DFT results

Ca2Sn4Se3S3 (space group P2/m) by DFT (r2SCAN) → formation enthalpy -1.02 eV/atom